First-principles data

We ran r2SCAN+U on Ba15LaCu8O24 (space group #5) and found that its formation energy is -2.29 eV/atom.
We ran r2SCAN on Cs12Ir3MoF28 (space group Immm) and found that its formation energy is -2.63 eV/atom.
We ran r2SCANh on Au8Sc7NbS16 (space group #12) and found that its formation energy is -1.34 eV/atom.
When IrP3O9 (space group #2) is calculated with r2SCAN, the formation energy is -1.94 eV/atom.
We ran r2SCAN+rVV10 on PtCd2In (space group P63/mmc) and found that its formation energy is -0.36 eV/atom.
We ran r2SCAN on Tm2C2Te (space group #15) and found that its formation energy is -0.90 eV/atom.
When Ag8Cd16Al8TeS31 (space group #8) is calculated with r2SCANh, the formation energy is -0.88 eV/atom.
When HfV3O9 (space group #9) is calculated with r2SCAN+U, the formation energy is -2.69 eV/atom.
When Bi8Sb7PO32 (space group #2) is calculated with r2SCAN, the formation energy is -1.51 eV/atom.
We ran r2SCAN+rVV10 on HoAgSeS (space group #156) and found that its formation energy is -1.48 eV/atom.
When AgCuZnSiTe4 (space group #82) is calculated with r2SCAN+rVV10, the formation energy is -0.18 eV/atom.
When InGa7O12 (space group #2) is calculated with HSE06, the formation energy is -1.91 eV/atom.
We ran optB86b-vdW on CaPbTe2 (space group #123) and found that its formation energy is -1.04 eV/atom.
When SrBi2O6 (space group #136) (non-spin-polarized) is calculated with r2SCAN, the formation energy is -1.37 eV/atom.
We ran r2SCANh on Ag2SiO3 (space group P212121) and found that its formation energy is -1.60 eV/atom.
When NiPb (space group #194) is calculated with r2SCAN, the formation energy is 0.07 eV/atom.